Computed values

Ta3Co4Ag (space group P3m1)
functional: DFT-PBEsol
calculated density: 13.01 g/cm^3
average nearest-neighbor distance: 2.532 Å
a-axis length: 2.751 Å
lattice constant c: 17.27 Å
average of the 12 shortest interatomic distances from the Ta site: 2.794 Å

CuCN2 (space group R-3m)
functional: DFT-r2SCAN
calculated density: 4.265 g/cm^3
average nearest-neighbor distance: 1.457 Å
a-axis length: 3.163 Å
lattice constant c: 13.96 Å
average of the 6 shortest interatomic distances from the Cu site: 2.129 Å

Zr3MoC4 (space group R-3m)
functional: DFT-r2SCAN
calculated density: 7.062 g/cm^3
average nearest-neighbor distance: 2.295 Å
a-axis length: 3.265 Å
lattice constant c: 31.92 Å
average of the 6 shortest interatomic distances from the Zr site: 2.333 Å

UPd2Ga3 (space group P6/mmm)
functional: DFT-PBEsol
remark: not the ground state
calculated density: 10.80 g/cm^3
average nearest-neighbor distance: 2.677 Å
a-axis length: 5.263 Å
lattice constant c: 4.231 Å
average of the 8 shortest interatomic distances from the Ga site: 2.618 Å

CrMnGe (space group P63/mmc)
functional: DFT-PBEsol
calculated density: 8.370 g/cm^3
average nearest-neighbor distance: 2.392 Å
a-axis length: 4.147 Å
lattice constant c: 4.783 Å
average of the 11 shortest interatomic distances from the Mn site: 2.548 Å

Cu2CdSnSe4 (space group Pmm2)
functional: DFT-r2SCAN
calculated density: 5.660 g/cm^3
average nearest-neighbor distance: 2.453 Å
expt.: Cu2CdSnSe4 (tetragonal, I-42m): density 5.75 g/cm³ (experimental)

SbAl3N2P2 (space group P3m1)
functional: DFT-r2SCAN
calculated density: 3.896 g/cm^3
average nearest-neighbor distance: 2.064 Å
a-axis length: 3.233 Å
lattice constant c: 13.78 Å
average of the 4 shortest interatomic distances from the Sb site: 2.895 Å

Zn7HgSe7Te (space group P3m1)
functional: DFT-r2SCAN
calculated density: 5.729 g/cm^3
average nearest-neighbor distance: 2.477 Å
a-axis length: 4.078 Å
lattice constant c: 26.95 Å
average of the 4 shortest interatomic distances from the Zn site: 2.492 Å

BaZrHf2O7 (space group C2)
functional: DFT-HSE06
calculated density: 7.957 g/cm^3
average nearest-neighbor distance: 2.092 Å
a-axis length: 7.276 Å
lattice parameter b: 7.435 Å
lattice constant c: 5.382 Å
angle β between the conventional lattice vectors a and c: 90.33 deg

Ir2Sb5O12 (space group C2/m)
functional: DFT-PBEsol
calculated density: 7.944 g/cm^3
average nearest-neighbor distance: 2.043 Å
a-axis length: 12.74 Å
lattice parameter b: 6.347 Å
lattice constant c: 6.563 Å
angle β between the conventional lattice vectors a and c: 110.9 deg

Ag2HgGeSe2Te2 (space group Ama2)
functional: DFT-r2SCAN
calculated density: 6.242 g/cm^3
average nearest-neighbor distance: 2.585 Å
a-axis length: 8.730 Å
lattice parameter b: 8.662 Å
lattice constant c: 12.69 Å

CaGaF5 (space group Immm)
functional: DFT-r2SCAN
calculated density: 3.376 g/cm^3
average nearest-neighbor distance: 1.928 Å
a-axis length: 3.832 Å
lattice parameter b: 6.486 Å
lattice constant c: 8.105 Å
average of the 2 shortest interatomic distances from the Ca site: 2.198 Å

BaCaAl2Bi4 (space group Imma)
functional: DFT-PBEsol
calculated density: 7.602 g/cm^3
average nearest-neighbor distance: 3.095 Å
a-axis length: 6.634 Å
lattice parameter b: 6.860 Å
lattice constant c: 20.49 Å
average of the 12 shortest interatomic distances from the Al site: 3.302 Å

Au2AgSn4 (space group R-3m)
functional: DFT-r2SCAN
calculated density: 9.639 g/cm^3
average nearest-neighbor distance: 2.827 Å
a-axis length: 4.549 Å
lattice constant c: 28.16 Å
average of the 8 shortest interatomic distances from the Au site: 2.877 Å

Cd4S3Te (space group Cmmm)
functional: DFT-r2SCAN
calculated density: 6.269 g/cm^3
average nearest-neighbor distance: 2.769 Å
a-axis length: 7.978 Å
lattice parameter b: 11.26 Å
lattice constant c: 3.973 Å
average of the 6 shortest interatomic distances from the Cd site: 2.816 Å

SbO2 (space group I41/amd)
functional: DFT-r2SCAN
calculated density: 5.557 g/cm^3
average nearest-neighbor distance: 2.128 Å
a-axis length: 4.104 Å
lattice constant c: 10.91 Å
average of the 6 shortest interatomic distances from the Sb site: 2.140 Å
expt.: SbO2 (cervantite, Pna21): density 6.64 g/cm³

YMn2Co2 (space group I4/mmm)
functional: DFT-PBEsol
remark: not the ground state
calculated density: 7.364 g/cm^3
average nearest-neighbor distance: 2.410 Å
a-axis length: 3.911 Å
lattice constant c: 9.338 Å
average of the 4 shortest interatomic distances from the Mn site: 2.304 Å

CsNa2Cl3 (space group P-3m1)
functional: DFT-PBEsol
calculated density: 2.900 g/cm^3
average nearest-neighbor distance: 2.942 Å
a-axis length: 4.199 Å
lattice constant c: 10.70 Å
average of the 6 shortest interatomic distances from the Cs site: 3.338 Å

HfZr4C4O (space group I4/mmm)
functional: DFT-r2SCAN
calculated density: 7.882 g/cm^3
average nearest-neighbor distance: 2.270 Å
a-axis length: 3.307 Å
lattice constant c: 23.41 Å
average of the 6 shortest interatomic distances from the O site: 2.362 Å

PbZnSe2 (space group I-42d)
functional: DFT-PBEsol
calculated density: 6.997 g/cm^3
average nearest-neighbor distance: 2.574 Å
a-axis length: 7.025 Å
lattice constant c: 8.281 Å
average of the 4 shortest interatomic distances from the Pb site: 2.980 Å

Zr2V2Ge3 (space group C2/m)
functional: DFT-r2SCAN
calculated density: 7.001 g/cm^3
average nearest-neighbor distance: 2.588 Å
a-axis length: 10.31 Å
lattice parameter b: 3.627 Å
lattice constant c: 6.900 Å
angle β between the conventional lattice vectors a and c: 112.6 deg

Cd2PbSiSb4 (space group I-42m)
functional: DFT-r2SCAN
calculated density: 5.879 g/cm^3
average nearest-neighbor distance: 2.702 Å
a-axis length: 6.439 Å
lattice constant c: 12.91 Å
average of the 4 shortest interatomic distances from the Sb site: 2.796 Å

Pb3Sn2BeTe6 (space group C2/m)
functional: DFT-r2SCAN
calculated density: 7.052 g/cm^3
average nearest-neighbor distance: 2.933 Å
a-axis length: 19.68 Å
lattice parameter b: 4.537 Å
lattice constant c: 9.067 Å
angle β between the conventional lattice vectors a and c: 108.2 deg

Hf3SnC4 (space group Pm)
functional: DFT-r2SCAN
calculated density: 10.47 g/cm^3
average nearest-neighbor distance: 1.933 Å
a-axis length: 5.357 Å
lattice parameter b: 3.119 Å
lattice constant c: 6.669 Å
angle β between the conventional lattice vectors a and c: 92.46 deg

Rh3Te4 (space group R-3m)
functional: r2SCAN+rVV10
calculated density: 8.511 g/cm^3
average nearest-neighbor distance: 2.614 Å
a-axis length: 3.933 Å
lattice constant c: 35.79 Å
average of the 6 shortest interatomic distances from the Rh site: 2.607 Å

Ga3PAs2 (space group P-3m1)
functional: DFT-r2SCAN
calculated density: 5.940 g/cm^3
average nearest-neighbor distance: 2.599 Å
a-axis length: 3.692 Å
lattice constant c: 9.235 Å
average of the 6 shortest interatomic distances from the Ga site: 2.630 Å

TiWNi2Al4 (space group Pmm2)
functional: DFT-r2SCAN
calculated density: 6.865 g/cm^3
average nearest-neighbor distance: 2.538 Å
a-axis length: 2.783 Å
lattice parameter b: 4.366 Å
lattice constant c: 9.097 Å
average of the 12 shortest interatomic distances from the W site: 2.766 Å

HfV2C2 (space group Immm)
functional: DFT-r2SCAN
calculated density: 8.408 g/cm^3
average nearest-neighbor distance: 2.062 Å
a-axis length: 3.092 Å
lattice parameter b: 3.996 Å
lattice constant c: 9.733 Å
average of the 4 shortest interatomic distances from the Hf site: 2.257 Å

Pd5Al2 (space group C2/c)
functional: DFT-r2SCAN
calculated density: 9.509 g/cm^3
average nearest-neighbor distance: 2.540 Å
a-axis length: 12.59 Å
lattice parameter b: 4.517 Å
lattice constant c: 7.268 Å
angle β between the conventional lattice vectors a and c: 97.82 deg

Ti3S3Se2Te (space group P3m1)
functional: rev-vdW-DF2
calculated density: 4.571 g/cm^3
average nearest-neighbor distance: 2.523 Å
a-axis length: 3.433 Å
lattice constant c: 18.70 Å
average of the 6 shortest interatomic distances from the Ti site: 2.548 Å

PtNi2Cu2Al5 (space group P4mm)
functional: DFT-r2SCAN
calculated density: 7.489 g/cm^3
average nearest-neighbor distance: 2.524 Å
a-axis length: 2.925 Å
lattice constant c: 14.88 Å
average of the 8 shortest interatomic distances from the Pt site: 2.643 Å

As2OS2 (space group C2/m)
functional: HSE06+D3
calculated density: 3.983 g/cm^3
average nearest-neighbor distance: 2.073 Å
a-axis length: 10.59 Å
lattice parameter b: 3.841 Å
lattice constant c: 9.656 Å
angle β between the conventional lattice vectors a and c: 102.3 deg